Simulation summary

Task: estimate the r2SCAN (our DFT code, on a learned potential's structure, mesh ang: 45) result for the second variant of the (101̄2) grain boundary in ruthenium with carbon both occupying interstice 3 and substituting for the loosely packed host atom.
Answer: segregation energy per defect -0.0300 eV and grain-boundary energy γ_GB 1.44 J m⁻²

Q: What does kinetic Monte Carlo on r2SCAN (VASP) give for O on Ni(111) exposed to 3 L O₂ at 350 K?
A: The oxygen coverage θ_O is 0.09 ML.

Task: estimate the the mean of r2SCAN and BEEF-vdW result for atomic oxygen on the Pd monolayer supported on Pt(111) at a strain of +2.2%.
Answer: differential O adsorption energy from 1/2 to 1 ML 0.31 eV and layer inversion energy for the two outermost layers under adsorbed oxygen 0.022 eV atom⁻¹

Q: What does BEEF-vdW (VASP) give for O on W(110) exposed to 10 L O₂ at 300 K?
A: The chemisorption energy of the last oxygen atoms added is -3.25 eV and the average oxygen chemisorption energy is -3.75 eV.